{"compound": "trigonal NbSi₂C₃", "space_group": "P3m1, No. 156", "system": "point defect Y_Nb, 25% Y", "method": "DFT-PBEsol", "lattice constant a [Å]": 3.179, "lattice constant c [Å]": 8.144, "mean distance from the doped site to its 4 nearest neighbours [Å]": 2.254, "change in volume per atom [%]": 2.776}